Calculated properties

Q: What does HISS give for v_{O}–La_{Al} in alpha-Al2O3 (N↑ − N↓ equivalent to 1 μB at q = -1 and 0 μB at q = -2) (remark: the spin is unsure; such barriers missed their lab check, and real ones can be far lower)?
A: The classical electron capture barrier at charge -1 from the configuration coordinate diagram is 0.05 eV and the non-radiative electron-capture barrier by Marcus theory, starting from charge state -1 is 0.05 eV.

Q: What does PBEsol ΔSCF on r²SCAN+rVV10 geometries give for an Al atom (bonded to 3 C, and to O of the surface) of intact adsorbed AlEt3 on amorphous HfO2 with 6.7 F atoms/nm² (at a coverage of 0.84/nm²) (remark: its lab check passed, but had no case like this; one small patch, and a learned potential made the glass; the surface is metastable, as it has a lower form; its calibration, in a metal, may not carry over)?
A: The Al 2p3/2 binding energy (referenced to the vacuum level of the adsorbate-free surface, calibrated to one measured line) is 78.00 eV.

Task: estimate the G0W0@ωB97X-D3(BJ)//ωB97X-D3(BJ) result for gaseous Ru(allyl)Br (name: (allyl)bromoruthenium) (remark: not checked against measurements).
Answer: electron binding energy of occupied level 19, numbered downward from the highest with degenerate levels taken together 19.6 eV, electron binding energy of occupied level 20, numbered downward from the highest with degenerate levels taken together 22.4 eV, electron binding energy of occupied level 21, numbered downward from the highest with degenerate levels taken together 22.6 eV and electron binding energy of occupied level 22, numbered downward from the highest with degenerate levels taken together 26.1 eV

Q: What does DFT-HSE06 give for the point defect Ta_{i} in GaN (spin magnetic moments of 1 and 0 μB in charge states +4 and +3, respectively, metastable in charge state +4) (remark: the same atoms are lower as another defect; an unsure charge correction; from an extrapolated curve; such barriers missed their lab check, and real ones can be far lower)?
A: The classical electron capture barrier at charge +4 from the configuration coordinate diagram is 1.04 eV.